Simulation summary

Crystal  System  Functional  Remark  ⁶⁷Zn C_Q [MHz]
low-density amorphous structure of InGaZnO4 at 4.75 grams per cubic centimetre  Zn atom (bonded to 5 O; to 4 O without the defect; 2.38 Å from the defect) at an O vacancy holding two H (charge +2; as one H on metal and a hydroxyl; the missing O was bonded to 2 In, 1 Ga and 1 Zn; nearest metals Zn at 2.0 Å, Ga at 2.1 Å, In at 2.6 Å, In at 2.7 Å and Ga at 3.3 Å)  HSE06 on r2SCAN geometries  such values missed their lab check; a learned potential made the glass  -21.2